Computed values

gaseous RuF4⁺, cation of: ruthenium tetrafluoride
functional: ωB97M-V//ωB97X-D3(BJ)
remark: a ground state's spin is unsure
multiplicity of the electronic ground state: 2

gaseous Cr(OH)2, name: dihydroxochromium
functional: ωB97M-V//ωB97X-D3(BJ)
multiplicity of the electronic ground state: 5

gaseous CFClI⁺, cation of: chlorofluoroiodomethyl radical
functional: ωB97M-V//ωB97X-D3(BJ)
multiplicity of the electronic ground state: 1

gaseous RhCp, name: (cyclopentadienyl)rhodium
functional: ωB97M-V//ωB97X-D3(BJ)
multiplicity of the electronic ground state: 3

gaseous Fe(OH)⁻, anion of: hydroxoiron
functional: ωB97M-V//ωB97X-D3(BJ)
multiplicity of the electronic ground state: 5

gaseous Ti(OH)⁺, cation of: hydroxotitanium
functional: ωB97M-V//ωB97X-D3(BJ)
multiplicity of the electronic ground state: 3

gaseous WCl5(AsH3)
functional: ωB97M-V//PBE0-D3(BJ)
ground-state spin multiplicity (2S+1): 2

gaseous NiCl2(NH3)⁻, anion of: amminedichloronickel
functional: ωB97M-V//ωB97X-D3(BJ)
multiplicity of the electronic ground state: 2

gaseous Mo(CO)4(PF3)⁻, anion of: tetracarbonyl(trifluorophosphine)molybdenum
functional: ωB97M-V//ωB97X-D3(BJ)
multiplicity of the electronic ground state: 2

gaseous MoH3Cp
functional: ωB97M-V//ωB97X-D3(BJ)
ground-state spin multiplicity (2S+1): 3

gaseous Mo(C2H4)⁻, anion of: (ethylene)molybdenum
functional: ωB97M-V//ωB97X-D3(BJ)
remark: a ground state's spin is unsure; spin-contaminated
multiplicity of the electronic ground state: 4

gaseous W(SiH2Cl)Cl4
functional: ωB97M-V//ωB97X-D3(BJ)
ground-state spin multiplicity (2S+1): 2